First-principles data

Formula; Space group; System; Theory; Remark; Formation energy from the elements [eV atom⁻¹]
Al6 Au1 Cu4 Pd1; I4/mmm, tetragonal; -; GGA-PBEsol; -; -0.32
Pd4 Ti3; I4/mmm, tetragonal; -; r2SCAN+SOC; doubtful: it includes the strain energy of another functional's geometry; -0.59
Al1 In2 Pd1 Pt2 Zr3; Amm2, orthorhombic; -; MACE-MPA-0 (machine-learned potential); -; -0.83
Al1 As5 In6 P2; R3m, rhombohedral; -; HSE; -; -0.38
Cu2CdSnSe3Te; Cm; -; DFT-LDA; doubtful: it includes the strain energy of another functional's geometry; -0.27
Au2 Mg4 Sn1; R3̄m, rhombohedral; -; HSE; doubtful: it includes the strain energy of another functional's geometry; -0.37
Al1 Nb6 Pt1; Pm3̄, cubic; -; r²SCAN; -; -0.37
Mo3 Re1 S10 W1; Cm, monoclinic; 2D form, layer count 1; rVV10; -; -0.74
Al1 Au1 Ta2; P4mm, tetragonal; -; MACE-MPA-0 (machine-learned potential); -; -0.17
Na2 Nb1 O6 Ta1; R3, rhombohedral; -; MACE-MPA-0 (machine-learned potential); -; -2.70
Al2 C2 Ti3 W1; P3m1, trigonal; -; GGA-PBEsol; -; -0.65
Al1 Co3 Ga2; P4/mmm, tetragonal; -; PET-OMat-S (machine-learned potential); -; -0.38
Mo1 Sn1 V4; Amm2, orthorhombic; -; mBEEF; doubtful: it includes the strain energy of another functional's geometry; -0.10
Al1 In1 S1 Te2; Cm, monoclinic; -; PBEsol+D3; doubtful: it includes the strain energy of another functional's geometry; -0.45
BaZn2Sb2; Pnma; -; r²SCAN; -; -0.67
Ga1 Ni6 Zn8; R3̄, rhombohedral; -; SOGGA; doubtful: it includes the strain energy of another functional's geometry; -0.15
Hf1 Nb1 S2 Te2; P2/m, monoclinic; 2D form, layer count 1; GGA-PBEsol; doubtful: it includes the strain energy of another functional's geometry; -0.94
Ti3VMoC5; Cm; -; PET-OMAD-S (machine-learned potential); -; -0.70
GaAl5; P-6m2; -; HSE; doubtful: it includes the strain energy of another functional's geometry; 0.06
C4 Ge1 N8 Si1; P4̄3m, cubic; -; HSE; doubtful: two programs disagree under PBEsol; -0.01
Co4 Mg1 Sn6; I4̄2m, tetragonal; -; SevenNet-l3i5 (machine-learned potential); -; -0.15
As2 O1 S2; C2, monoclinic; -; r2SCAN+D3(BJ); doubtful: it relaxed to a cell whose proportions differ from the given one's by over 8%; -0.47
Ga4 O8 Si1; C2/m, monoclinic; -; PBEsol+D3(BJ); doubtful: it includes the strain energy of another functional's geometry; -2.07
Ca2 Cl2 S1; R3̄m, rhombohedral; -; rev-vdW-DF2; -; -2.49
In1 Sb2 Se1; R3m, rhombohedral; 2D form, layer count 1; SevenNet-l3i5 (machine-learned potential); doubtful: it includes the strain energy of another functional's geometry; -0.18
Sn2SiTe2SeS; Cm; -; r²SCAN; -; -0.28
Ir1 Ti3; Immm, orthorhombic; -; HSE; doubtful: it includes the strain energy of another functional's geometry; -0.64
Be1 Na1 Sb1; P6₃/mmc, hexagonal; -; HSE; -; -0.26
Ga2 Ge1 O5; Pnnm, orthorhombic; -; GAM; -; -1.67
Fe3 Ni2 Pt4; C2/m, monoclinic; -; SevenNet-0 (machine-learned potential); -; -0.15
Fr1 Te2 V1; C2/c, monoclinic; -; HSE; doubtful: it includes the strain energy of another functional's geometry; -0.89
In2 Ni1 Pd1; Fm3̄m, cubic; -; HSE; doubtful: it includes the strain energy of another functional's geometry; -0.43